{"formula": "amorphous SiO₂ surface bearing 4.1 OH per square nanometre", "case": "etch step (*O)3SiF + HCl(g) → (*O)2SiClF + *OH (HCl breaking the Si-O back bond), one Si at the site coordinated before the step to F at 1.58 Å and O at 1.60, 1.61 and 1.63 Å, 1.45 nm² simulation cell", "xc": "transition-state theory on ωB97M-V//r²SCAN+rVV10", "remark": "r2SCAN+rVV10 missed its lab check on barriers; one patch of a glass that a learned potential made; one site of one small amorphous model; the reference surface relaxed to a lower form; the surface is metastable, as it has a lower form", "log10 of the rate of crossing the barrier in s⁻¹ (from the gas at 1 Torr, per free site, 25 °C)": -17.0, "log10 of the rate of crossing the barrier in s⁻¹ (from the gas at 1 Torr, per free site, 250 °C)": -8.8, "log10 of the rate of crossing the barrier in s⁻¹ (from the gas at 1 Torr, per free site, 600 °C)": -4.3, "log10 of the rate constant of crossing the barrier in s⁻¹ (from the adsorbed state, 25 °C)": -10.9, "log10 of the rate constant of crossing the barrier in s⁻¹ (from the adsorbed state, 250 °C)": -1.0}